DFT results

Task: estimate the PBEsol result for LaO6PtSb (space group P312).
Answer: lowest q = 0 optical phonon frequency ν_opt (minus sign if imaginary) 118.6 cm⁻¹

Task: estimate the HSEsol result for the (100) surface of Na2AgPO4 (space group I-42m) (12.1 Å film).
Answer: calculated direct gap Eg,dir 2.141 eV

Q: What does r2SCAN give for a (010) surface slab of Ag3Pt (~8 Å thick ({110} of the parent cubic lattice), outermost Ag replaced by Au)?
A: The WF is 5.06 eV.

Task: estimate the vdW-DF3-opt1 result for Sc2ZrNiCu2Al2Ga (space group Amm2).
Answer: atomic volume 15.8 Å³ per atom

Task: estimate the r2SCAN+D3(BJ)-ATM+SOC result for the (100) surface of HfPdCuSi2 (space group I-4m2) (5.6 Å film).
Answer: DOS within ~0.2 eV of EF 0.688 states/eV per atom

Task: estimate the PBE0 result for the point defect V_Br[0] (next to 1 I) in Br6IK (space group P-1) (supercell of 24 atoms).
Answer: calculated largest energy gap near the Fermi level 2.461 eV, calculated HOMO-LUMO gap 2.461 eV, M_tot per cell 1 μ_B and highest spin magnetic moment among all atomic sites 0.395 μ_B

Q: What does PET-OMat-S (machine-learned potential) give for Cs2FeH6Mg (space group P-3m1)?
A: The elastic stiffness coefficient c44 is 1.05 GPa, the highest Gamma-point phonon wavenumber of the calculated cell is 1562 cm⁻¹, the polycrystalline Poisson's ratio ν (Hill average) is 0.314, the longitudinal wave speed cL in a polycrystal is 2.938 km s⁻¹, the transverse elastic wave velocity in the polycrystal is 1.531 km s⁻¹ and the elastic Debye temperature θD is 198.2 K.

Q: What does r2SCAN+D3(BJ) give for the point defect P_S (site 1 of 4) in Al3Ga5S4Se4 (space group P3m1) (on 1 of 12 sublattice sites)?
A: The a-axis length is 3.680 Å, the lattice parameter c is 31.41 Å, the average of the 3 shortest interatomic distances from the doping site is 2.309 Å and the ΔV/V (per-atom volumes) is -0.313 %.

Task: estimate the PBEsol result for S3SeZr5 (space group Cm).
Answer: calculated energy gap 0.00 eV

Task: estimate the HSE12 result for gamma-trititanium pentaoxide (remark: doubtful: a missing or small moment may come from starting with too little spin, or none).
Answer: DOS within ~0.4 eV of EF 0.051 states/eV per atom

Task: estimate the PBEsol result for a (11-20)-oriented surface of Al6CoCu2Rh (space group P3m1) (d_slab = 6.1 Å).
Answer: WF 4.69 eV

Task: estimate the PBEsol result for a (100)-oriented surface of CuNb2Si2 (space group Immm) (d_slab = 12.8 Å).
Answer: DOS within ~0.2 eV of EF 0.501 states/eV per atom